Computed values

With HISS, we obtain for an O vacancy with added 2 H near the interface of amorphous Al2O3 on SnO(001) (1.1 Å into the amorphous Al2O3 from interface 1) (remark: one site in one model; one charge is only metastable; the same calculation in HSE06 missed its lab check) a +2/0 trap level above the SnO valence band edge of -0.12 eV.